orthorhombic Cu₂ZnSe₂S (Cmc2₁), (310) surface by r2SCAN meta-GGA -> work function 5.82 eV